First-principles data

rev-vdW-DF2//r2SCAN+rVV10 predicts that the reaction [C4H9S]* + GaMe3 → Me* + [C4H9S]GaMe2 (GaMe3 = trimethylgallium) at a full inhibitor layer of butanethiol (bound by BuSH → C4H9S* + ½ H2; 5.6 per nm²) on bare TiN(100) surface (1.78 nm² of surface per supercell) (remark: not checked against measurements; from a constrained structure, not a true saddle; the products lie above the transition state; the reference layer relaxed to a lower form; the top may be a constrained point on the way into the layer) has a TS energy relative to separated reactants of 1.77 eV. optB88-vdW//r2SCAN+rVV10 gives the reaction Ru(tmm)(CO)3 → Ru(CO)3* + tmm* (Ru(tmm)(CO)3 = tricarbonyl(trimethylenemethane)ruthenium) at a full inhibitor layer of butyltrihydroxysilane (bound by Si(nBu)(OH)3 → SiC4H11O3* + ½ H2; 5.4 per nm²), less one molecule per cell, on clean Cu(111) (1.48 nm² of surface per supercell) (remark: not checked against measurements; a lower path may exist; a surface atom is drawn up, over an unknown barrier; from a constrained structure, not a true saddle; its electronic state is in doubt; the inhibitors move aside, over an unknown barrier; the reference layer relaxed to a lower form) a TS energy relative to separated reactants of 3.35 eV, a barrier height measured from the adsorbed state of 3.89 eV and a ΔE‡ shift of the TS level by the inhibitor (inhibited − uninhibited, best site on each) of 3.46 eV. transition-state theory on optB88-vdW//r2SCAN+rVV10 predicts that H2O adsorbed on a full inhibitor layer of benzenethiol (bound by PhSH → C6H5S* + ½ H2; 2.0 per nm²) on clean W(110) (1.48 nm² of surface per supercell) (remark: r2SCAN+rVV10 missed its lab check on layers' densities and losses) has an activation energy of non-dissociative desorption at 250 °C (Arrhenius) of 0.20 eV, a common logarithm of k_des in s⁻¹ for the molecularly adsorbed species leaving intact at 150 °C of 12.1, a common logarithm of k_des in s⁻¹ for the molecularly adsorbed species leaving intact at 250 °C of 12.5, a common logarithm of k_des in s⁻¹ for the molecularly adsorbed species leaving intact at 350 °C of 12.8 and a common logarithm of k_des in s⁻¹ for the molecularly adsorbed species leaving intact at 450 °C of 13.0. optB88-vdW//r2SCAN+rVV10 gives the reaction Hf(NMe2)4 → C8H23HfN4* + H* (by C-H scission; Hf(NMe2)4 = tetrakis(dimethylamido)hafnium) at a full inhibitor layer of butylsilane (bound by SiH3(nBu) → SiC4H10* + H2; 6.3 per nm²) on clean Ru(0001) (1.57 nm² of surface per supercell) (remark: not checked against measurements; a surface atom is drawn up, over an unknown barrier; from a constrained structure, not a true saddle; the inhibitors move aside, over an unknown barrier; the reference layer relaxed to a lower form) a TS energy relative to separated reactants of 6.59 eV, a barrier height measured from the adsorbed state of 7.46 eV and a ΔE‡ shift of the TS level by the inhibitor (inhibited − uninhibited, best site on each) of 9.31 eV. transition-state theory on ωB97M-V//r2SCAN+rVV10 gives the reaction C3H9OSi* + H* → C3H10OSi at a full inhibitor layer of (dimethylamino)trimethylsilane (bound by SiMe3(NMe2) + H* → SiC3H9* + C2H7N; 3.1 per nm²) on m-HfO2(-111) with surface hydroxyls present as bridging OH (2.3 nm⁻²) and terminal OH (2.3 nm⁻²) (1.31 nm² of surface per supercell) (remark: r2SCAN+rVV10 missed its lab check on layers' densities and losses; a lower path may exist) an Arrhenius activation energy of the forward reaction at 250 °C of 0.93 eV, a log10 of the forward reaction rate constant in s⁻¹, T = 250 °C of 4.5 and a log10(k_rev/s⁻¹) at 250 °C of 10.4. HSE06-D3(BJ)//r2SCAN+rVV10 gives the reaction O-H* + AlH3(NMe3) → O-AlH2(NMe3)* + H2 (AlH3(NMe3) = trihydrido(trimethylamine)aluminium) at a full inhibitor layer of (dimethylamino)trimethylsilane (bound by SiMe3(NMe2) + H* → SiC3H9* + C2H7N; 2.8 per nm²), less one molecule per cell, on amorphous SiO2 with 4.1 OH per nm² (1.45 nm² cell) (remark: not checked against measurements; one patch of a glass that a learned potential made; the slab has a lower form) a TS energy relative to separated reactants of 0.23 eV, a barrier height measured from the adsorbed state of 0.91 eV, a ΔE‡ shift of the TS level by the inhibitor (inhibited − uninhibited, best site on each) of 0.99 eV, an adsorbed-product state energy with respect to the isolated reactants of -1.49 eV and an E(separated products) − E(separated reactants) of -1.70 eV. transition-state theory on rev-vdW-DF2//r2SCAN+rVV10 predicts that the reaction MoF6 → MoF4* + F* + F* at a full inhibitor layer of pyridine (bound by pyridine → C5H4N* + ½ H2; 4.6 per nm²) on clean Mo(110) (lateral cell area 1.54 nm², under 10 Pa of gas) (remark: not checked against measurements; each molecule is taken to wait as the bound ion; from a constrained structure, not a true saddle; the adsorbed precursor is ionized, so this holds only at about one per cell; the inhibitors move aside, over an unknown barrier; the product can fall back, so it assumes a further step that takes 1 s; the top may be a constrained point on the way into the layer; with estimated vibrations) has a log10 of the net rate per site in s⁻¹ at 250 °C, for this reaction in the absence of competing ones of -4.5, a log10 of the net rate per site in s⁻¹ at 400 °C, for this reaction in the absence of competing ones of -3.7 and a log10 of the net rate per site in s⁻¹ at 550 °C, for this reaction in the absence of competing ones of -3.5. r2SCAN+rVV10 gives bis(ethylcyclopentadienyl)ruthenium adsorbed on β-Si3N4(0001) with 6.0 Cl and 6.0 NH per nm² (1.50 nm² cell) (remark: not checked against measurements) an energy change on adsorption of the intact molecule (negative if bound) of -0.57 eV. transition-state theory on rev-vdW-DF2//r2SCAN+rVV10 predicts that the reaction O-[C4H12NSi]* + Mo(NtBu)2(NMe2)2 → O-Mo(NtBu)2(NMe2)* + [C4H12NSi]NMe2 (Mo(NtBu)2(NMe2)2 = bis(tert-butylimido)bis(dimethylamido)molybdenum) at a full inhibitor layer of bis(dimethylamino)dimethylsilane (bound by SiMe2(NMe2)2 + H* → SiC4H12N* + C2H7N; 1.8 per nm²), less one molecule per cell, on amorphous Al2O3 with 7.2 OH per nm² (1.11 nm² cell, gas at 10 Pa) (remark: not checked against measurements; an unconfirmed saddle; crowded by its periodic images; one patch of a glass that a learned potential made; other bonds change too; the slab has a lower form; with estimated vibrations) has a log10(k/s⁻¹) from the adsorbed state at 250 °C of -7.5. transition-state theory on r2SCAN+rVV10 predicts that the reaction N-H* + MoO2Cl2 → N-MoOCl2(OH)* on Si(100)-(2×1):NH2,H (one pair per dimer, NH2 confined to one side of the dimer row) (lateral cell area 1.18 nm², under 10 Pa of gas) (remark: this method missed its lab check on sticking probabilities; a spin crossing wasn't calculated; other bonds change too; the saddle may be that of another motion) has a log10(A / s⁻¹) for the reaction from the adsorbed state at 250 °C of 12.6 and a log10(k/s⁻¹) from the adsorbed state at 250 °C of 7.8.